First-principles data

At the r2SCAN+rVV10 level, a surface O atom (bonded to Si, and to Al of the adsorbate; 0.1 Å below the adsorbate-free surface's top heavy atom) beside reacted AlEt3 (split into C4H10Al (on O) and C2H5 (on Si)) on amorphous SiO2 with 4.1 OH per nm² (coverage 0.69 per nm²) (remark: one small patch, and a learned potential made the glass; the surface is metastable, as it has a lower form; other products may be lower) shows a bond length d(O-Si) of 1.59 Å and an O–Al bond length to the adsorbate of 1.73 Å.